HfTa2C3 in P-3m1
functional: r²SCAN, with faces that a learned potential relaxed and DFT didn't
formation energy of a 5 nm particle, from slabs that a learned potential relaxed and DFT didn't: -0.626 eV per atom

CuCoHf2Ge2 in P3m1
functional: r²SCAN, with faces that a learned potential relaxed and DFT didn't
formation energy of a 5 nm particle, from slabs that a learned potential relaxed and DFT didn't: -0.307 eV per atom

SnMgCu2Te4 in I-42m, face: (0 0 1)
functional: r²SCAN+rVV10, with faces that a learned potential relaxed and DFT didn't
formation energy of a 5 nm particle, from slabs that a learned potential relaxed and DFT didn't: -0.241 eV per atom

Rh6CaSi4 in P-6m2
functional: r²SCAN, with faces that a learned potential relaxed and DFT didn't
formation energy of a 5 nm particle, from slabs that a learned potential relaxed and DFT didn't: -0.703 eV per atom

In4SbTe3 in I4/mmm, face: (0 0 1)
functional: r²SCAN+rVV10, with faces that a learned potential relaxed and DFT didn't
formation energy of a 5 nm particle, from slabs that a learned potential relaxed and DFT didn't: -0.232 eV per atom

Al3AgAs2Te2 in P-4m2, face: (1 1 4)
functional: r²SCAN+rVV10, with faces that a learned potential relaxed and DFT didn't
formation energy of a 5 nm particle, from slabs that a learned potential relaxed and DFT didn't: -0.329 eV per atom

tau-boride Sn2Ni21B6, face: (1 0 0)
functional: r²SCAN, with faces that a learned potential relaxed and DFT didn't
formation energy of a 5 nm particle, from slabs that a learned potential relaxed and DFT didn't: -0.068 eV per atom

InPt2Ca2 in C2/c
functional: r²SCAN+rVV10, with faces that a learned potential relaxed and DFT didn't
formation energy of a 5 nm particle, from slabs that a learned potential relaxed and DFT didn't: -0.750 eV per atom

Mn2As2O7 in C2/m
functional: r²SCAN+U, with faces that a learned potential relaxed and DFT didn't
formation energy of a 5 nm particle, from slabs that a learned potential relaxed and DFT didn't: -1.673 eV per atom

Ta8Ti in I4/mmm, face: (0 0 1)
functional: r²SCAN+rVV10, with faces that a learned potential relaxed and DFT didn't
formation energy of a 5 nm particle, from slabs that a learned potential relaxed and DFT didn't: 0.413 eV per atom

benitoite-type BaSi4O9, face: (1 1 2)
functional: r²SCAN, with faces that a learned potential relaxed and DFT didn't
formation energy of a 5 nm particle, from slabs that a learned potential relaxed and DFT didn't: -2.961 eV per atom

Zr4InC2 in Cmcm
functional: r²SCAN, with faces that a learned potential relaxed and DFT didn't
formation energy of a 5 nm particle, from slabs that a learned potential relaxed and DFT didn't: -0.417 eV per atom